Calculated properties

Q: What does PBEsol ΔSCF on r²SCAN+rVV10 geometries give for a surface O atom (bonded to Si, and to Zr of the adsorbate; 0.4 Å below the adsorbate-free surface's top heavy atom) beside the adsorbed product of the step Zr-O-H* + Hf(NMe2)4 → Zr-O-Hf(NMe2)3* + HNMe2 (earlier: ZrCl4 binds at O-H and loses Cl as HCl, then H2O replaces the grafted group's Cl with OH, releasing HCl (three times)) on (101) face of alpha-cristobalite SiO2 carrying 4.9 hydroxyls per square nanometre as single silanols (coverage 0.61 per nm²) (remark: its lab check passed, but had no case like this; the product may have lower forms)?
A: The O 1s core-level binding energy (CLBE, from the surface's pre-adsorption vacuum level, aligned to one measured peak) is 536.89 eV and the O 1s core-level shift with respect to the substrate line is -1.05 eV.